First-principles data

## Pd15SbY4 (P4/mmm, no. 123)
r2SCAN results
principal component of the electric field gradient at the antimony site: 0.40 ×10²¹ V/m²
quadrupole asymmetry parameter for antimony: 0.00
Sb quadrupolar coupling magnitude: 5.30 MHz
Sb NQR frequency ν_NQR (highest line): 1.59 MHz

## AlGa2Ni5 (Cmmm, no. 65)
r2SCAN results
principal component of the electric field gradient at the gallium site: 0.93 ×10²¹ V/m²
quadrupole asymmetry parameter for gallium: 0.97
Ga quadrupolar coupling magnitude: 3.86 MHz
Ga NQR frequency ν_NQR (highest line): 2.21 MHz
principal component of the electric field gradient at the aluminum site: 2.05 ×10²¹ V/m²
quadrupole asymmetry parameter for aluminum: 0.54